With r2SCAN on r2SCAN+rVV10 geometries, we obtain for a freestanding anatase-phase (I41/amd) TiO2 nanosheet with (100) faces and 12 cation layers (pristine surface) (remark: not checked against measurements; these methods wrongly put other TiO2 phases below rutile) a formation energy from the bulk rutile polymorph (P42/mnm) of 105.5 meV per cation and a bulk transformation energy from rutile (P42/mnm) to the polymorph from which the slab was cut of -42.5 meV per cation.